Within PBE, L12 Co3Ta in Pm-3m is found to have a density of states within about 0.2 eV of the Fermi energy of 0.975 states/eV per atom, a Fermi velocity averaged over the Fermi surface of 2.529 10⁵ m/s, an arithmetic mean of the Voigt and Reuss shear moduli of 141.1 GPa, a Young's modulus E in the Hill approximation of 355.7 GPa, a second-order elastic constant C11 of 381.8 GPa and a second-order elastic constant C12 of 180.8 GPa.
VZrTiN3 in P3m1 (+3% shear strain between [11-20] and [0001]) was studied in PBEsol, where its density of states within about 0.2 eV of the Fermi energy equals 0.503 states/eV per atom, its energy relative to the unstrained structure equals 5.823 meV atom⁻¹ and its stress in shear equals 6.357 GPa.
ZrSi2CGe2 in Cm was studied in RPBE (remark: doubtful), where its density of states within about 0.2 eV of the Fermi energy equals 0.312 states/eV per atom.
Al2TlCAs in P4mm (on the lattice of TlAl2CP) was studied in PBEsol (remark: doubtful), where its density of states within about 0.2 eV of the Fermi energy equals 0.124 states/eV per atom.